rMS-RPBEl predicts that a gold substitutional on rhodium in Rh4GaAl3 in P4/mmm, no. 123 (site fraction 1/16) (remark: doubtful: it includes the strain energy of another functional's geometry) has a ΔE_sub of 2.14 eV.
GGA-PBEsol gives Ta substituting for W in Mg3WN4 in Pmn21 (1 in 4) a ΔE_sub of 0.91 eV.
HSE06+D3(BJ) gives a tellurium substitutional on bromine in Zr2BrCl5 in Amm2, no. 38 (site fraction 1/4) (remark: doubtful: it includes the strain energy of another functional's geometry) a ΔE_sub of 1.59 eV.
MS-B86bl gives an iridium substitutional on tin in Sn2TiO4 in P42/mbc, no. 135 (site fraction 1/8) (remark: doubtful: it includes the strain energy of another functional's geometry) a ΔE_sub of 4.85 eV.